DFT results

Crystal & Space group & Method & Result \\
\hline
RuTi2Si2 & C2/m, #12 & DFT-r2SCAN & unit-cell edge length a 6.335 Å; b-axis lattice constant 7.632 Å; c 3.776 Å; ρ 5.730 g cm⁻³; average nearest-neighbor distance 2.454 Å; mean Ru–neighbor distance (4 nearest neighbors) 2.344 Å \\
LaCu2InO4 & P-3m1 & SevenNet-0 (machine-learned potential) & G_VRH 19.73 GPa; Young's modulus (Voigt–Reuss–Hill average) 55.53 GPa; c11 122.6 GPa; c12 72.55 GPa; c13 80.51 GPa; c33 221.3 GPa \\